Relaxed structures from a DFT study of a Si vacancy near the interface of SiO2 on 4H-SiC(1-100)

They can include metastable forms and reference structures, such as a clean host or a free molecule. Learned potentials proposed many of the starting structures, and made any amorphous part.

A periodic cell (C80H4O69Si111, net moment 2 μB), relaxed in HSE06:
264
Lattice="12.3112 0 0 0 10.0772 0 -0.1149 0.7693 25.09" pbc="T T T"
Si 7.646 5.17 0.204
Si 4.548 5.276 0.192
C 7.791 7.075 0.225
C 4.635 7.191 0.177
H 3.055 10.028 0.206
Si 1.5 5.293 0.339
C 1.514 7.182 0.264
Si 10.769 5.145 0.377
C 10.766 7.037 0.387
Si 3.049 2.783 1.139
C 6.098 4.575 1.071
Si 6.195 7.769 1.081
Si 0.007 2.648 1.19
Si 6.124 2.69 1.163
C 0.01 4.535 1.199
C 9.174 4.542 1.153
C 3.056 4.676 1.204
Si 3.083 7.759 1.153
Si 9.244 7.756 1.228
Si 12.304 7.758 1.207
C 3.07 9.627 1.228
C 12.262 9.637 1.232
C 6.203 9.652 1.195
C 9.23 9.653 1.226
Si 9.212 2.697 1.259
Si 4.623 0.2 2.043
C 4.575 2.099 2.019
Si 1.525 0.192 2.075
Si 7.702 0.189 2.126
Si 10.76 0.187 2.146
C 1.554 2.085 2.054
C 7.661 2.085 2.094
C 10.769 2.081 2.106
Si 6.135 5.215 2.893
Si 9.205 5.212 2.938
C 3.079 7.135 2.939
C 6.181 7.114 2.876
Si -0.007 5.199 2.97
Si 3.067 5.247 2.967
C -0.001 7.099 2.966
C 9.241 7.109 2.977
Si 1.537 2.703 3.836
Si 4.594 2.704 3.81
C 4.607 4.595 3.818
C 7.668 4.594 3.822
C 10.75 4.592 3.841
Si 1.538 7.742 3.846
Si 4.633 7.748 3.797
Si 7.698 7.735 3.837
C 4.631 9.636 3.818
Si 7.678 2.705 3.851
Si 10.767 2.703 3.863
C 1.532 4.593 3.859
Si 10.78 7.733 3.869
C 1.528 9.63 3.854
C 7.716 9.623 3.882
C 10.785 9.622 3.913
Si 3.081 0.175 4.707
Si 6.162 0.183 4.718
C -0.005 2.08 4.735
C 3.067 2.069 4.708
C 6.136 2.076 4.699
C 9.225 2.082 4.743
Si 0.023 0.186 4.793
Si 9.25 0.185 4.785
Si 1.518 5.221 5.631
Si 4.606 5.219 5.593
Si 7.68 5.227 5.604
Si 10.754 5.233 5.618
C 1.531 7.115 5.626
C 4.627 7.114 5.579
C 7.703 7.119 5.612
C 10.778 7.124 5.641
Si -0.022 2.713 6.499
Si 3.058 2.698 6.472
Si 6.139 2.699 6.464
Si 9.226 2.711 6.512
C 3.064 4.58 6.496
C 6.135 4.585 6.47
C 9.221 4.603 6.504
C 12.279 4.601 6.515
Si 0.003 7.745 6.542
Si 3.085 7.72 6.486
Si 6.161 7.738 6.48
Si 9.242 7.752 6.521
C 3.101 9.607 6.471
C 6.18 9.625 6.479
C 0.053 9.632 6.614
C 9.279 9.64 6.57
C 4.601 2.062 7.318
Si 4.634 10.243 7.329
C 1.508 2.087 7.352
C 7.676 2.079 7.36
C 10.766 2.101 7.417
Si 7.704 10.264 7.387
Si 1.647 10.287 7.457
Si 10.825 10.291 7.491
Si 6.119 5.214 8.235
C 6.16 7.104 8.244
Si 3.041 5.167 8.287
Si 9.217 5.238 8.284
Si 12.251 5.215 8.302
C -0.025 7.123 8.318
C 3.086 7.056 8.256
C 9.242 7.149 8.301
Si 1.431 2.613 9.142
Si 4.57 2.679 9.069
Si 7.644 2.708 9.123
C 7.651 4.597 9.099
Si 4.627 7.707 9.124
C 4.59 9.586 9.072
Si 10.723 2.691 9.209
C 1.448 4.528 9.167
C 4.6 4.567 9.164
C 10.723 4.589 9.233
Si 1.564 7.686 9.159
Si 7.679 7.748 9.161
Si 10.764 7.799 9.232
C 7.678 9.63 9.15
C 10.868 9.737 9.335
Si 2.949 10.176 9.779
C 3.018 2.014 9.881
C 6.086 2.057 9.944
C 9.158 2.083 10.032
Si 6.101 10.252 9.975
Si 9.195 10.287 10.077
C 12.194 1.892 10.157
C 11.886 0.344 10.314
Si 7.62 5.234 10.844
Si 1.44 5.206 10.917
C 1.48 7.094 10.925
C 4.639 7.102 10.909
C 7.651 7.131 10.94
Si 4.62 5.207 10.965
Si 10.686 5.254 11.027
C 10.671 7.147 11.001
Si 2.996 2.684 11.572
C 2.964 9.562 11.621
Si 6.031 2.67 11.69
C 3.003 4.576 11.717
Si 3.067 7.687 11.726
Si 12.239 7.802 11.745
C 6.08 9.67 11.737
C 12.178 9.721 11.692
Si 9.167 2.691 11.799
C 6.175 4.542 11.842
C 9.085 4.566 11.787
Si 6.136 7.798 11.822
C 9.155 9.697 11.848
Si 12.244 2.728 11.941
C 12.226 4.636 11.927
Si 9.133 7.822 11.881
C 4.47 2.08 12.546
Si 4.486 10.272 12.526
C 1.577 2.053 12.627
C 7.557 2.121 12.628
Si 1.49 10.235 12.55
C 10.678 2.094 12.739
Si 7.579 10.333 12.664
Si 10.695 10.306 12.774
O 8.658 4.941 13.139
O 3.263 6.929 13.185
O 12.229 7.152 13.259
Si 2.962 5.34 13.412
Si 7.115 4.442 13.505
O 6.346 7.505 13.451
O 8.93 7.573 13.511
Si 0.057 5.553 13.592
H 10.602 2.474 13.765
O 2.091 2.491 13.914
O 7.264 2.832 13.864
H 4.421 9.764 13.913
Si 3.728 2.77 14.083
O 1.624 9.634 14.062
O 1.538 5.272 14.158
O 7.54 9.731 14.178
O 3.964 4.395 14.282
Si 7.611 8.106 14.33
O 10.807 9.815 14.333
O 6.602 5.123 14.838
O 11.378 5.165 14.808
O 4.191 2.1 15.449
Si 1.732 9.01 15.556
O 2.758 7.75 15.694
O 7.627 7.846 15.925
O 0.219 8.554 15.935
Si 11.165 9.432 15.871
O 11.021 3.132 16.429
Si 11.331 4.72 16.363
Si 6.082 5.175 16.361
O 5.044 6.418 16.421
O 9.938 8.701 16.594
O 2.289 10.143 16.59
O 11.486 0.653 16.758
Si 3.953 7.536 16.784
Si 4.18 2.854 16.882
O 5.466 3.8 16.946
O 4.594 9.034 17.026
O 2.937 3.868 17.071
O 0.441 4.951 17.142
O 10.113 5.466 17.097
O 7.404 5.293 17.231
Si 8.489 8.374 17.231
Si 11.684 2.061 17.445
Si 3.553 10.165 17.62
O 0.921 2.442 17.698
Si 1.524 3.941 17.83
O 4.152 1.574 17.877
Si 8.772 5.55 17.997
O 7.773 9.659 17.968
O 3.246 7.117 18.185
O 8.653 7.158 18.324
O 11.025 2.161 18.91
O 8.841 4.385 19.138
O 3.116 9.612 19.081
O 1.815 4.34 19.368
Si 3.313 8.055 19.507
Si 8.005 10.223 19.506
O 9.572 9.803 19.648
O 7.874 1.806 19.788
O 4.791 7.85 20.122
Si 8.536 3.276 20.311
O 2.078 7.661 20.443
O 11.694 8.196 20.381
Si 11.269 2.197 20.512
O 6.999 9.335 20.473
Si 10.664 9.407 20.767
Si 1.212 4.362 20.868
O 11.518 0.685 21.043
O 0.186 3.12 20.996
O 9.896 2.833 21.073
O 0.417 5.771 21.051
Si 0.623 7.379 21.074
Si 6.084 8.093 21.057
O 6.899 6.694 21.24
O 7.77 4.21 21.436
O 2.429 4.159 21.956
O 9.688 9.006 21.982
Si 7.781 5.676 22.164
O 9.219 6.46 22.345
O 5.476 8.357 22.523
O 0.658 7.909 22.587
Si 9.378 7.908 23.09
O 2.954 8.993 23.159
Si 2.748 4.514 23.506
Si 4.494 8.938 23.64
O 7.32 5.491 23.724
Si 1.426 8.798 23.674
O 0.78 10.304 23.722
O 4.099 5.422 23.773
O 5.005 10.492 23.776
O 7.682 0.899 23.907
O 10.518 0.866 23.936
O 1.468 5.425 23.931
O 8.012 8.249 23.943
H 10.7 5.502 24.054
O 10.656 8.108 24.071
Si 12.004 1.038 24.606
Si 6.207 1.115 24.593
Si 9.101 1.208 24.649
O 2.87 3.269 24.582
O -0.074 2.654 24.803
O 5.991 2.723 24.777
O 9.112 2.828 24.851

A periodic cell (C80H4O69Si111, net moment 2 μB), relaxed in HSE06:
264
Lattice="12.3112 0 0 0 10.0772 0 -0.1149 0.7693 25.09" pbc="T T T"
Si 7.619 5.166 0.199
Si 4.526 5.274 0.19
C 7.763 7.071 0.217
C 4.61 7.188 0.169
H 3.046 10.024 0.2
Si 1.478 5.286 0.332
C 1.49 7.176 0.256
Si 10.744 5.14 0.372
C 10.74 7.033 0.384
Si 3.028 2.779 1.136
C 9.145 4.537 1.146
C 6.072 4.573 1.07
Si 3.059 7.755 1.146
Si 6.165 7.766 1.077
Si 12.294 2.641 1.174
Si 6.093 2.687 1.165
Si 9.179 2.692 1.247
C 12.298 4.528 1.189
C 3.034 4.672 1.2
Si 9.212 7.751 1.22
Si 12.28 7.753 1.2
C 3.046 9.623 1.222
C 6.166 9.649 1.197
C 9.188 9.647 1.21
C 12.234 9.631 1.217
C 1.531 2.08 2.04
C 4.547 2.097 2.028
Si 1.501 0.187 2.06
Si 4.589 0.197 2.055
Si 7.665 0.184 2.123
Si 10.721 0.18 2.116
C 7.629 2.081 2.091
C 10.74 2.074 2.082
Si 6.107 5.212 2.894
Si 9.175 5.206 2.931
C 3.055 7.132 2.933
C 6.147 7.112 2.875
Si 3.045 5.245 2.963
Si 12.281 5.193 2.961
C 9.204 7.102 2.967
C 12.285 7.094 2.957
Si 1.514 2.7 3.82
Si 4.565 2.703 3.82
Si 7.645 2.7 3.848
Si 10.737 2.697 3.839
C 4.582 4.595 3.825
C 7.64 4.589 3.82
C 10.723 4.584 3.825
Si 1.513 7.739 3.835
Si 4.601 7.746 3.804
Si 7.662 7.73 3.833
Si 10.746 7.725 3.849
C 1.5 9.627 3.837
C 4.588 9.635 3.84
C 1.51 4.589 3.851
C 7.67 9.618 3.882
C 10.734 9.613 3.869
Si 3.033 0.178 4.732
Si 6.12 0.181 4.736
Si 12.28 0.178 4.727
C 3.035 2.073 4.718
C 6.106 2.075 4.713
C 9.197 2.072 4.721
C 12.281 2.074 4.697
Si 9.213 0.176 4.763
Si 1.502 5.218 5.624
Si 4.58 5.22 5.603
Si 7.655 5.22 5.603
Si 10.733 5.218 5.601
C 1.511 7.111 5.615
C 4.593 7.119 5.591
C 7.666 7.113 5.609
C 10.743 7.107 5.617
Si 3.022 2.695 6.493
Si 6.113 2.698 6.482
Si 9.206 2.697 6.49
Si 12.273 2.696 6.459
C 3.04 4.587 6.512
C 6.114 4.586 6.482
C 9.204 4.588 6.492
C 12.264 4.587 6.497
Si 3.05 7.734 6.499
Si 6.13 7.74 6.492
Si 9.211 7.737 6.505
Si 12.279 7.733 6.501
C 3.018 9.623 6.526
C 6.127 9.629 6.507
C 9.235 9.624 6.546
C 12.279 9.617 6.492
C 4.568 2.07 7.344
C 1.467 2.068 7.361
C 7.666 2.073 7.356
C 10.752 2.073 7.356
Si 1.454 10.254 7.422
Si 4.572 10.254 7.374
Si 7.68 10.258 7.386
Si 10.797 10.256 7.433
Si 6.116 5.214 8.25
Si 3.036 5.208 8.3
Si 9.213 5.223 8.27
Si 12.258 5.235 8.275
C -0.038 7.108 8.277
C 3.055 7.109 8.28
C 6.142 7.115 8.262
C 9.217 7.119 8.278
Si 1.292 2.713 9.13
Si 4.54 2.692 9.094
Si 7.701 2.699 9.117
Si 10.893 2.742 9.11
C 7.662 4.587 9.101
C 4.556 9.619 9.137
C 1.458 4.595 9.165
C 4.593 4.582 9.18
C 10.742 4.621 9.214
Si 1.498 7.72 9.157
Si 4.612 7.73 9.154
Si 7.684 7.749 9.159
Si 10.751 7.729 9.19
C 1.325 9.616 9.243
C 7.721 9.637 9.154
C 10.942 9.63 9.259
C 2.925 2.042 9.926
C 6.109 2.066 9.943
C 9.31 2.08 9.997
C -0.016 9.8 10.041
Si 2.976 10.225 10.022
Si 6.13 10.261 9.992
Si 9.307 10.273 10.045
Si 7.656 5.232 10.842
Si 1.475 5.235 10.929
C 1.53 7.115 10.926
C 4.669 7.109 10.935
C 7.688 7.13 10.938
Si 4.645 5.214 10.986
Si 10.726 5.256 11.027
C 10.718 7.141 10.994
Si 3.008 2.701 11.624
C -0.004 9.654 11.62
Si 6.081 2.674 11.69
C 3.026 4.585 11.745
Si 9.249 2.689 11.765
C 6.215 4.546 11.847
C 9.13 4.564 11.776
Si 3.112 7.694 11.772
Si -0.014 7.768 11.767
Si 6.181 7.803 11.83
C 3.079 9.568 11.784
C 6.146 9.675 11.754
C 9.236 9.691 11.815
Si 9.184 7.816 11.867
C -0.045 4.702 11.977
Si 0.053 2.831 12.09
C 4.527 2.096 12.56
C 7.631 2.12 12.594
Si 1.551 10.229 12.604
Si 4.594 10.286 12.63
Si 7.667 10.335 12.642
C 1.647 2.055 12.746
C 10.759 2.084 12.701
Si 10.805 10.289 12.672
O 8.706 4.942 13.129
O 3.283 6.921 13.222
O -0.032 7.179 13.302
Si 2.991 5.333 13.445
Si 7.168 4.435 13.503
O 6.392 7.513 13.459
O 8.976 7.574 13.497
Si 0.094 5.589 13.639
H 10.641 2.4 13.749
O 7.347 2.823 13.839
O 2.204 2.423 14.038
H 4.619 9.841 14.04
Si 3.828 2.77 14.126
O 1.623 9.632 14.114
O 1.569 5.252 14.196
O 7.631 9.743 14.161
O 10.939 9.778 14.231
O 4.012 4.404 14.303
Si 7.665 8.118 14.32
O 6.633 5.087 14.843
O 11.405 5.205 14.843
O 4.364 2.127 15.479
Si 1.76 9.008 15.598
O 2.795 7.754 15.718
Si 11.212 9.447 15.806
O 7.658 7.862 15.914
O 0.247 8.55 15.978
Si 11.382 4.755 16.396
Si 6.136 5.187 16.373
O 5.093 6.429 16.426
O 11.04 3.176 16.452
O 9.951 8.765 16.528
O 11.522 0.702 16.644
O 2.332 10.149 16.616
Si 3.996 7.537 16.8
Si 4.264 2.86 16.918
O 5.526 3.839 17.029
O 2.99 3.841 17.068
O 0.51 4.962 17.144
O 4.636 9.034 17.052
O 7.483 5.332 17.198
O 10.194 5.519 17.154
Si 8.524 8.413 17.208
Si 11.711 2.067 17.418
Si 3.597 10.167 17.645
O 0.947 2.445 17.69
Si 1.577 3.931 17.825
O 4.206 1.572 17.903
O 7.795 9.688 17.949
Si 8.824 5.594 18.006
O 3.279 7.111 18.194
O 8.699 7.207 18.313
O 11.048 2.1 18.884
O 8.859 4.418 19.141
O 3.144 9.611 19.099
O 1.865 4.326 19.364
Si 3.324 8.05 19.516
Si 8.012 10.236 19.495
O 9.574 9.807 19.647
O 7.884 1.821 19.774
O 4.796 7.84 20.138
Si 8.551 3.29 20.297
O 2.075 7.66 20.434
O 11.688 8.185 20.372
Si 11.283 2.177 20.486
O 6.999 9.345 20.456
Si 1.228 4.349 20.849
Si 10.662 9.398 20.764
O 11.519 0.673 21.048
O 9.918 2.839 21.039
O 0.204 3.103 20.955
O 0.424 5.755 21.022
Si 0.62 7.366 21.06
Si 6.092 8.104 21.061
O 6.909 6.705 21.243
O 7.781 4.21 21.43
O 2.427 4.147 21.954
O 9.679 8.996 21.974
Si 7.78 5.674 22.164
O 9.218 6.451 22.354
O 5.478 8.375 22.525
O 0.645 7.886 22.577
Si 9.368 7.904 23.088
O 2.933 8.98 23.147
Si 2.735 4.507 23.504
Si 4.471 8.936 23.633
O 7.302 5.486 23.717
Si 1.403 8.786 23.663
O 0.748 10.289 23.705
O 4.083 5.419 23.77
O 4.962 10.496 23.778
O 7.638 0.895 23.898
O 10.482 0.865 23.928
O 1.451 5.414 23.925
O 7.999 8.245 23.937
H 10.675 5.497 24.05
O 10.644 8.11 24.07
Si 11.974 1.028 24.59
Si 6.167 1.115 24.593
Si 9.06 1.202 24.636
O 2.858 3.263 24.579
O -0.096 2.644 24.787
O 5.954 2.722 24.778
O 9.068 2.823 24.839

A periodic cell (C80H4O69Si111, charge -1, net moment 3 μB), relaxed in HSE06:
264
Lattice="12.3112 0 0 0 10.0772 0 -0.1149 0.7693 25.09" pbc="T T T"
Si 7.63 5.167 0.2
Si 4.533 5.281 0.186
C 7.771 7.072 0.206
C 4.614 7.194 0.163
H 3.042 10.028 0.18
Si 1.484 5.295 0.33
C 1.496 7.185 0.251
Si 10.753 5.146 0.37
C 10.748 7.037 0.378
Si 6.102 2.691 1.147
Si 3.032 2.786 1.132
C 9.156 4.541 1.14
C 6.079 4.577 1.058
Si 3.064 7.763 1.143
Si 6.173 7.771 1.064
Si 12.3 2.649 1.171
Si 9.19 2.696 1.239
C -0.005 4.536 1.185
C 3.04 4.679 1.192
Si 9.22 7.757 1.211
Si 12.285 7.76 1.197
C 3.05 9.631 1.203
C 12.24 9.639 1.204
C 6.175 9.654 1.165
C 9.197 9.653 1.19
Si 4.6 0.203 2.028
C 1.535 2.087 2.034
C 4.556 2.102 2.006
Si 1.506 0.194 2.051
Si 7.669 0.19 2.099
Si 10.728 0.186 2.107
C 7.637 2.086 2.072
C 10.748 2.081 2.078
Si 6.114 5.218 2.882
Si 9.184 5.212 2.927
C 3.059 7.139 2.924
C 6.154 7.116 2.856
C 12.29 7.101 2.949
Si 12.287 5.201 2.96
Si 3.049 5.252 2.958
C 9.212 7.108 2.955
Si 1.517 2.707 3.821
Si 4.575 2.71 3.802
Si 7.655 2.706 3.834
Si 10.745 2.704 3.841
C 1.516 4.597 3.844
C 4.59 4.601 3.806
C 7.646 4.594 3.803
C 10.731 4.591 3.819
Si 1.517 7.748 3.834
Si 7.667 7.736 3.819
Si 10.751 7.732 3.846
Si 4.609 7.753 3.79
C 1.505 9.635 3.82
C 4.603 9.641 3.8
C 7.67 9.623 3.845
C 10.739 9.621 3.853
Si 3.055 0.184 4.695
Si 6.128 0.186 4.712
Si 9.204 0.181 4.733
Si 12.284 0.184 4.725
C 3.049 2.08 4.694
C 6.115 2.08 4.689
C 9.202 2.079 4.712
C 12.285 2.082 4.707
Si 1.506 5.227 5.622
Si 4.589 5.228 5.587
Si 7.66 5.226 5.59
Si 10.738 5.225 5.602
C 1.513 7.12 5.608
C 4.6 7.123 5.57
C 7.668 7.118 5.588
C 10.747 7.115 5.61
Si 3.041 2.702 6.47
Si 6.125 2.703 6.461
Si 9.211 2.703 6.491
Si 12.276 2.706 6.486
C 3.054 4.593 6.488
C 6.12 4.591 6.461
C 9.203 4.592 6.475
C 12.268 4.594 6.493
Si -0.031 7.744 6.51
Si 3.059 7.745 6.487
Si 6.134 7.746 6.475
Si 9.208 7.747 6.495
C -0.03 9.63 6.485
C 3.054 9.633 6.458
C 6.133 9.633 6.477
C 9.21 9.634 6.487
C 1.498 2.079 7.345
C 4.588 2.077 7.32
C 7.664 2.08 7.347
C 10.748 2.088 7.385
Si 1.501 10.263 7.369
Si 4.586 10.257 7.354
Si 7.676 10.262 7.372
Si 10.76 10.269 7.396
Si 6.12 5.226 8.232
C 6.143 7.118 8.24
Si 3.055 5.222 8.278
Si 9.204 5.228 8.258
Si 12.259 5.221 8.283
C 3.066 7.106 8.262
C 9.204 7.111 8.259
C 12.271 7.109 8.283
Si 1.485 2.68 9.122
Si 4.59 2.702 9.075
Si 7.663 2.706 9.118
C 1.495 4.59 9.137
C 7.652 4.593 9.088
Si 4.616 7.737 9.136
Si 7.678 7.755 9.144
C 1.632 9.568 9.057
C 4.602 9.62 9.117
C 7.677 9.638 9.141
C 10.627 9.581 9.088
Si 10.75 2.698 9.182
C 4.608 4.591 9.16
C 10.716 4.607 9.2
Si 1.501 7.743 9.155
Si 10.737 7.75 9.185
C 3.055 2.046 9.902
C 6.108 2.07 9.947
C 9.189 2.083 10.014
Si 3.045 10.228 10.006
Si 6.128 10.265 9.982
C -0.018 2.272 10.104
Si 9.234 10.281 10.05
Si 7.646 5.239 10.832
Si 1.472 5.234 10.908
C 1.508 7.124 10.93
C 4.66 7.116 10.922
C 7.678 7.138 10.927
Si 4.642 5.223 10.969
Si 10.716 5.257 11.011
C 10.706 7.149 10.986
Si 3.026 2.7 11.595
Si 6.063 2.677 11.697
C 3.03 4.588 11.73
C 6.134 9.682 11.748
Si 9.207 2.689 11.781
C 6.202 4.552 11.839
C 9.113 4.568 11.771
Si 3.098 7.7 11.762
Si -0.041 7.768 11.813
Si 6.171 7.81 11.817
C 3.071 9.57 11.784
C 9.215 9.704 11.837
Si -0.02 2.74 11.914
C -0.051 4.645 11.926
Si 9.177 7.829 11.861
C -0.028 9.565 12.117
C 1.613 2.059 12.641
C 4.511 2.095 12.575
C 7.597 2.126 12.622
Si 4.586 10.28 12.632
C 10.724 2.1 12.712
Si 1.572 10.235 12.687
Si 7.643 10.337 12.654
Si 10.746 10.309 12.809
O 8.688 4.947 13.126
O 3.273 6.924 13.217
O 12.21 7.07 13.309
Si 2.978 5.335 13.431
O 6.383 7.507 13.448
Si 7.148 4.449 13.495
O 8.968 7.574 13.495
Si 0.075 5.488 13.605
H 10.652 2.504 13.729
O 2.118 2.548 13.921
O 7.308 2.841 13.861
H 4.644 9.834 14.038
Si 3.755 2.785 14.102
O 1.56 5.245 14.186
O 7.591 9.733 14.173
O 1.839 9.794 14.243
O 3.996 4.409 14.311
Si 7.655 8.109 14.313
O 10.719 9.91 14.422
O 6.627 5.123 14.836
O 11.393 5.06 14.811
O 4.179 2.093 15.476
Si 1.779 9.039 15.653
O 2.79 7.76 15.751
O 7.664 7.835 15.913
O 0.241 8.58 15.904
Si 11.17 9.438 15.897
Si 11.338 4.667 16.37
Si 6.102 5.167 16.355
O 11.023 3.082 16.47
O 5.078 6.422 16.457
O 9.979 8.654 16.636
Si 3.989 7.54 16.825
O 2.281 10.095 16.793
O 11.5 0.602 16.867
Si 4.195 2.844 16.904
O 5.476 3.798 16.945
O 2.951 3.853 17.115
O 10.128 5.432 17.102
O 4.635 9.034 17.092
O 0.444 4.918 17.154
O 7.424 5.258 17.231
Si 8.513 8.346 17.23
Si 11.695 2.033 17.495
O 0.934 2.418 17.736
Si 3.607 10.157 17.725
Si 1.528 3.92 17.85
O 4.198 1.578 17.922
Si 8.787 5.523 17.998
O 7.788 9.631 17.968
O 3.265 7.122 18.22
O 8.658 7.129 18.329
O 11.034 2.174 18.955
O 8.856 4.363 19.15
O 3.234 9.612 19.208
O 1.801 4.328 19.389
Si 8.014 10.203 19.501
Si 3.349 8.029 19.558
O 9.585 9.802 19.646
O 7.879 1.787 19.788
O 4.819 7.761 20.159
Si 8.541 3.254 20.318
O 11.706 8.19 20.364
O 2.089 7.639 20.464
O 7.006 9.318 20.471
Si 11.269 2.187 20.553
Si 10.672 9.393 20.762
Si 1.202 4.355 20.885
O 0.179 3.114 21.046
O 11.522 0.668 21.064
O 9.885 2.809 21.107
O 0.404 5.764 21.059
Si 0.624 7.37 21.075
Si 6.107 8.073 21.076
O 6.933 6.686 21.258
O 7.768 4.189 21.438
O 2.431 4.159 21.956
O 9.685 8.972 21.96
Si 7.796 5.651 22.174
O 9.237 6.427 22.358
O 5.484 8.357 22.532
O 0.638 7.91 22.583
Si 9.377 7.888 23.083
O 2.94 8.985 23.138
Si 2.742 4.518 23.505
Si 4.478 8.938 23.63
O 7.317 5.471 23.723
Si 1.412 8.8 23.665
O 0.766 10.307 23.701
O 4.976 10.5 23.749
O 4.091 5.426 23.764
O 7.653 0.903 23.874
O 10.496 0.872 23.91
O 1.458 5.429 23.919
O 8.005 8.234 23.921
H 10.689 5.502 24.048
O 10.649 8.113 24.062
Si 11.983 1.039 24.584
Si 6.179 1.12 24.57
Si 9.073 1.209 24.621
O 2.86 3.27 24.573
O -0.092 2.655 24.78
O 5.965 2.727 24.757
O 9.084 2.828 24.827
